According to LAK on r²SCAN+rVV10 geometries, HfS2 (P-3m1) with Ta on 11.1% of the Hf sites (1.7×10²¹ cm⁻³) (bulk layered crystal, periodic array of neutral dopants, at the undoped r2SCAN+rVV10 lattice, no spin-orbit coupling) (remark: the same calculation in HSE06 missed its lab check) has a calculated change in the band gap on doping (between the host-like band edges) of -0.199 eV.
At the r²SCAN+rVV10 level, a C atom (in C6H16NSi; bonded to 3 H and C; one of 4 alike) of reacted SiH3(NiPr2) (split into C6H16FNSi (with F from the slab, with no bond to the surface) and H (on Si)) on dimerized Si(100) (2×1) with a monolayer of F, one on each dimer atom (areal coverage of 0.85 per square nanometer) (remark: other products may be lower) shows a bond length C-H of 1.09 Å, a bond length C-C of 1.53 Å and a height above the adsorbate-free surface's top heavy atom of 2.2 Å.
At the r²SCAN+rVV10 level, a freestanding ZrO2 membrane with (001) faces and 6 cation layers, derived from the polar oIII polymorph (Pca2_1) (polar axis [001], (1×2) surface cell of 53 Å² with 2 × (OH⁻ adsorbed on the P+ surface, H⁺ on the P− surface) and 2 Dy_Zr + 1 V_O, dopants at the slab center) (remark: not checked against measurements; the doped film is only metastable; includes a rearrangement of a face; sensitive to the arrangement of H; its sign can depend on which middle layer the dopants took) shows a change on doping in the vacuum-level step (polarization's positive face minus polarization's negative face) of -1.40 eV.
At the rev-vdW-DF2//r²SCAN+rVV10 level, the etch step *Ga + *NH2 + HBr(g) → *Ga-Br + NH3(g) (HBr turning NH2 into NH3; once the site has reacted with 1 HBr) on GaN(10-10) with each topmost Ga capped by one OH and each topmost N by one H (0.99 nm² surface cell) (remark: not checked against measurements; other bonds change too) shows a reaction energy (from the separated reactants to the separated products) of 0.03 eV and a reaction energy (from the separated reactants to the separated products, at the best site found) of 0.06 eV.
According to r²SCAN+rVV10//rev-vdW-DF2, solid Fe2(C4H8S2)(CO)6 (C4H8S2 has SMILES CCC([S-])C[S-]) (molecular crystal in P-1 with Z = 4 in the primitive cell, ordered approximant of a disordered structure) (remark: the same calculation in rev-vdW-DF2 missed its lab check on differences between like compounds) has a static sublimation energy (no vibrations) of 110.6 kJ/mol and a sublimation enthalpy at 298 K (estimated as the static energy minus 2RT) of 105.6 kJ/mol.
According to HSE06 ΔSCF on r²SCAN geometries, substitutional Be on the Si site paired with substitutional Cl on the C site in 4H-silicon carbide (4H polytype, charge -1, on the Si site with 4 C at 1.88 to 1.89 Å and the C site with 4 Si at 1.88 to 1.90 Å, atom: Cl with 3 Si at 2.20 to 2.64 Å and 1 Be at 2.22 Å, part of the defect) (remark: such values missed their lab check, which had only other elements) has a core-level Cl 2p binding-energy shift (relative to Cl on C's site at charge +3) of -2.32 eV.
According to rev-vdW-DF2, SiH3N(CH3)2 adsorbed on a silicon-terminated Mo3Si(110) slab precovered with 16.3 oxygen atoms per nm² (surface cell area 1.35 nm²) (remark: the surface itself rearranges; the layer rearranges into a lower form than its reference; it may split as it lands; the search may have missed a lower arrangement of the layer; may include a further rebuilding of the surface) has a shortest bond from adsorbate N to surface Si of 1.87 Å, a longest C-N bond length within the adsorbate of 1.52 Å, a N-Si bond length within the adsorbate of 1.86 Å and a longest Si-H bond length within the adsorbate of 1.49 Å.
According to BEEF-vdW + harmonic transition-state theory on rescaled rev-vdW-DF2 geometries and vibrations, out-diffusion of nitrogen at the (10-11) face of ruthenium (1.5 N atoms/nm², from the most stable subsurface site within 2.15 Å of the surface to the most stable surface site) (remark: the same calculation in rev-vdW-DF2 missed its lab check) has a log10 of the rate constant in s⁻¹ (200 °C) of 12.1, a log10 of the rate constant in s⁻¹ (300 °C) of 12.3 and a log10 of the rate constant in s⁻¹ (400 °C) of 12.5.
At the harmonic transition-state theory on RPBE//rev-vdW-DF2 level, the reaction CoO(EtCp)* → CoO* + (EtCp)* on Co(0001) (remark: the saddle has no imaginary mode on a rigid slab; the barrier may be far too high, as the path may not begin at the reactant's lowest pose) shows a log10 of the forward rate constant in s⁻¹ (200 °C) of -4.4, a log10 of the forward rate constant in s⁻¹ (300 °C) of -1.5, a log10 of the forward rate constant in s⁻¹ (400 °C) of 0.6 and a log10 of the backward rate constant in s⁻¹ (300 °C, per site at unit coverages) of 6.7.
According to DD-PBE0 on HSE06 geometries, Cr on Al's site in alpha-Al2O3 (R-3c) (charge -2, spin 5/2, about C3 symmetry, nucleus: Al with 6 O at 1.83 to 1.99 Å, 3.24 Å from the atom with the most spin, mean of 3 alike) (remark: the isotropic part lacks core polarization) has an isotropic ²⁷Al hyperfine coupling a of 2.05 MHz and an axial ²⁷Al hyperfine coupling b (A∥ = a + 2b) of 0.59 MHz.
At the PBE0-D3(BJ)//ωB97X-D3(BJ) level, the homogeneous gas reaction in which ReF6 and Al(CH3)2Cl swap ligands to yield ReClF5 and Al(CH3)2F (remark: not checked against measurements; strong spin-orbit coupling is left out) shows a transition-state enthalpy at 298 K (relative to the separated reactants, doublet path, step 2 of 2) of -10.9 kJ/mol.
According to r²SCAN+rVV10, the etch step (*Ge)2(*SiH)Ge• + CH2F2(g) → (*Ge)2(*SiH)GeF + CH2F(g) (the dangling bond taking F from CH2F2) on dimerized Si0.5Ge0.5(100)-(2×1) with all dimer atoms singly capped by hydrogen (1.22 nm² surface cell) (remark: one random arrangement of the alloy) has a length of the new Ge-F bond in the product of 1.77 Å.
At the PBE0-D3(BJ)/SMD//B3LYP-D4 with 12 explicit outer waters level, the aqueous half-reaction [As(C2O4)(OH)4]⁻ + 2 e⁻ ⇌ [AsO2(C2O4)]³⁻ + 2 H2O (ligand, in any protonation state: oxalate) (remark: the method's mean absolute error on like measurements is 0.19 V) shows a standard reduction potential vs SHE of -0.07 V.
At the optB88-vdW//rev-vdW-DF2 level, the reaction Si2H6* → 2 SiH3* on Si-terminated CoSi2(111) precovered with 0.7 iPr-dad per nm² (1.49 nm² cell, iPr-dad: 1,4-diisopropyl-1,4-diazabutadiene) (remark: not checked against measurements) shows a reaction energy (each species adsorbed separately) of -1.38 eV.
According to B3LYP-D4/C-PCM with 12 explicit outer waters, aqueous [Ce(C3H2O4)2(OH)(H2O)2]²⁻ (pentagonal bipyramidal, doublet, ligand bound by 4 carboxyl O; ligand, in any protonation state: malonate) has a mean bond length from Ce to the ligand's carboxyl O of 2.481 Å, a mean bond length from Ce to hydroxide of 2.361 Å, a mean bond length from Ce to water of 2.628 Å, a number of hydrogen bonds donated to the outer waters of 4 and a number of hydrogen bonds accepted from the outer waters of 10.
According to PBEsol ΔSCF on HSE06 geometries, an O atom (bonded to 1 H at 0.97 Å and 3 Hf at 2.21 to 2.83 Å; bonded to the added H; 1.8 Å into the amorphous HfO2 from the interface) at an O vacancy with added H (charge +3; 0.9 Å into the amorphous HfO2 from the interface) in a stack of amorphous HfO2 on amorphous SiO2 (remark: atoms' shifts narrowly missed their lab check; one small model of the interface; includes a wider rearrangement of the stack; atoms move off their sites; the passivant doesn't stay bonded at the defect) has a core-level O 1s binding-energy shift (relative to the same atom without the defect) of 2.07 eV, an initial-state part of the O 1s shift (relative to the same atom without the defect) of 1.30 eV and a final-state (screening) part of the O 1s shift (relative to the same atom without the defect) of 0.77 eV.
According to TASK on r²SCAN+rVV10 geometries, W-site-doped 2H-WS2 (P63/mmc) with an atomic ratio Fe/(W + Fe) of 4.17% (7.7×10²⁰ cm⁻³) (bulk layered crystal, neutral dopants (q = 0) in a periodic array, cell vectors fixed at the undoped r2SCAN+rVV10 lattice, site symmetry -6m2, no spin-orbit interaction) (remark: not checked against measurements; another form is close in energy, and other methods may prefer it) has an energy of the conduction valley at 0.25 of the way from K to H relative to the band edge (undoped host) of 0.023 eV.
At the DFT-PBEsol level, the band of the bend of OH bonded to Hf and two Zr (the higher in wavenumber of 2 such; one mode per cell) at the reacting site after the step O-H* + O-HfCl3* → (O)2HfCl2* + HCl (earlier: HfCl4 binds at O-H and loses Cl as HCl) on hydroxylated (-111) surface of monoclinic ZrO2 with 4.5 bridging OH groups per nm² (cell area 1.3 nm²) (remark: such values missed their lab check in r2SCAN+rVV10; the product may have lower forms) shows a harmonic wavenumber of 837 cm-1.
According to rev-vdW-DF2, an ordered monolayer of the thiol C18H38S (R-SH → RS* + ½ H2, R = octadecyl) on bare Nb(110) (3.72 molecules per nm², 2 per cell) has a number of gauche bonds in the tails of 0 per cell, a mean number of bonds to the surface of 4 per molecule and a mean bond length from the molecule's S to the surface's Nb of 2.60 Å.
At the rev-vdW-DF2//r²SCAN+rVV10 level, the reaction Ba(py)2* + 2 F* → Ba vacancy + BaF2(py)2(g) (py = pyridine) at a top Ba atom (originally bonded to 7 F) on BaF2(111) (1.48 nm² surface cell) (remark: not checked against measurements; a state may be metastable) shows a desorption energy of the etch product of 5.04 eV.
According to PBEsol on rescaled r²SCAN geometries, the Ti_Mo–F_Mo pair (with F off-center) in molybdenum (Mo) (Im-3m, #229) (108-site supercell, pair separation 2.06 Å, lattice-site separation 3.15 Å, 4 common host neighbors, F coordinated by 4 Mo) (remark: the same calculation in r2SCAN missed its lab check on indium's pairs in Cu and Ag; may include binding to the vacancy beside F) has a binding energy (positive if they attract) of 0.331 eV.
According to rev-vdW-DF2, Ir(acac)3 adsorbed on Ir(111) precovered with 23.0 B per nm² (1.61 nm² cell, acac: acetylacetonate) (remark: the layer has a lower arrangement that the search missed; the search may have missed a lower arrangement of the layer) has a shortest bond from adsorbate C to surface B of 1.70 Å, a longest C-C bond length within the adsorbate of 1.50 Å, a longest Ir-O bond length within the adsorbate of 2.03 Å and a longest C-O bond length within the adsorbate of 1.29 Å.
At the DFT-r2SCAN level, migration of the Cl interstitial in palladium silicide (Pd2Si) (P-62m, #189) (on the way Cl takes a site of Pd and pushes that atom out, at the highest saddle for diffusion in three dimensions, Cl next to 1 Si and 4 Pd, host Si/Pd displaced off the lattice sites) shows a shortest Cl-Si distance of 2.22 Å, a shortest Cl-Pd distance of 2.43 Å, a distance of Cl from the nearest ideal Si site (a vacated one) of 0.73 Å, a distance of Cl from the nearest vacated Pd site of 2.6 Å and a length of Cl's hop of 2.82 Å.
According to r²SCAN+rVV10, the band of the bend of OH bonded to Si (mixed with the Si-O stretch of OH bonded to Si; 2 modes per cell) at the reacting site after the step O-H* + Si(nPr)Cl3 → O-SiCl3* + C3H8 on α-cristobalite SiO2(101) with 4.9 single silanols per nm² (1.6 nm² cell) (remark: such values missed their lab check in r2SCAN+rVV10; the product may have lower forms) has a harmonic wavenumber of the band's lowest mode of 860 cm-1, a harmonic wavenumber of the band's highest mode of 872 cm-1, a harmonic wavenumber (as seen by a field normal to the surface) of 872 cm-1 and a harmonic wavenumber (as seen by a field parallel to the surface) of 866 cm-1.